Calculated properties

AgZnF₄ (Pc, #7) by r2SCAN → crystal density 5.50 g/cc, energy relative to competing phases 17 meV atom⁻¹, cohesive energy per atom 3.25 eV/atom
Pd₈GeTe (P4̄, #81) by r2SCAN+rVV10 → crystal density 10.89 g/cc, energy relative to competing phases 60 meV atom⁻¹, cohesive energy per atom 4.46 eV/atom, DOS(EF) 0.50 per eV per atom
NaBiTe2 (R-3m) by r2SCAN+rVV10 → crystal density 6.27 g/cc, energy relative to competing phases -62 meV atom⁻¹, cohesive energy per atom 2.82 eV/atom
Ca₆Sc₄Mg₁₉ (F4̄3m, #216) by r2SCAN → crystal density 1.84 g/cc, energy relative to competing phases 82 meV atom⁻¹, cohesive energy per atom 2.12 eV/atom, DOS(EF) 0.66 per eV per atom
Cs2NiO4 (Pnma) by r2SCAN → crystal density 4.44 g/cc, energy relative to competing phases 203 meV atom⁻¹, cohesive energy per atom 3.45 eV/atom
Ti₂AgC (Pmmn, #59) by r2SCAN → crystal density 6.39 g/cc, energy relative to competing phases 29 meV atom⁻¹, cohesive energy per atom 5.51 eV/atom, DOS(EF) 0.64 per eV per atom
Ag₂Nb₁₃S₂₄ (P3m1, #156) by r2SCAN → crystal density 4.56 g/cc, energy relative to competing phases 0 meV atom⁻¹, cohesive energy per atom 5.31 eV/atom, DOS(EF) 0.26 per eV per atom
Ni₁₂Zn₉Sn₂Ge (Pmm2, #25) by r2SCAN → crystal density 9.05 g/cc, energy relative to competing phases 38 meV atom⁻¹, cohesive energy per atom 3.52 eV/atom, DOS(EF) 0.47 per eV per atom